Fe4MgBaO8 in P-31m by DFT-HSE06 -> calculated band gap 4.80 eV
Ni3CaSe4 in P2/m by DFT-r2SCAN -> formation energy -0.79 eV/atom
RuGe in Pm-3m by DFT-r2SCAN -> formation energy -0.21 eV/atom
Pt9Pd3Fe4 in R3m by DFT-r2SCAN -> magnetic moment 0.61 μB/atom
anti-bixbyite Be3N2 by diffusion Monte Carlo on cohesion (with LDA's fixed nodes) -> cohesive energy by diffusion Monte Carlo 5.17 eV per atom
Ag2IrWO6 in R-3 by DFT-r2SCAN -> volume 11.5 Å³/atom
Ru2Ca7O12 in R32 by DFT-r2SCAN -> magnetic moment 0.00 μB/atom
CoPdZn2 in I4/mmm, double counting: fixed, bands: r2scan, kelvin: 600 by r2SCAN+DMFT at 600 K with a fixed double counting, paramagnetic -> paramagnet's gap by DMFT 0.0 eV, paramagnet's largest lasting local moment along one axis by DMFT 0.60 μB, largest instantaneous local moment along one axis by DMFT 1.36 μB